First-principles data

orthorhombic (Pca2_1) ZrO2(111) ferroelectric capacitor with Ru(0001) electrodes at zero bias, 8-cation-plane film, Ru (hcp) strained to match, abrupt contacts, single-domain state, P vs. cubic fluorite
functional: PBEsol on r²SCAN+rVV10 geometries
remark: the same calculation in r2SCAN+rVV10 missed its lab check; includes any change in the interface's bonding
change in the electron barrier on polarization switching (pointing away from the electrode minus toward it): -0.23 eV

tetragonal (P4mm) PbZr0.5Ti0.5O3(001) sandwiched between short-circuited Cu(001) electrodes, 16 cation planes thick, ending in (Zr,Ti)O2 below and PbO above, ordered alloy, fcc Cu strained to fit the film, single domain, at the top electrode
functional: PBEsol with a finer k-mesh on r²SCAN+rVV10 geometries
remark: the same calculation in r2SCAN+rVV10 missed its lab check; an interface reacted; a band edge may be pinned at the Fermi level; includes any change in the interface's bonding
change in the electron barrier on polarization switching (pointing away from the electrode minus toward it): 0.06 eV